{"formula": "Fe1 O8 Sb1 Sr4", "sg": "Cmmm, no. 65", "xc": "r²SCAN+U", "energy separation to the next valence band of the same spin [eV]": 0.37}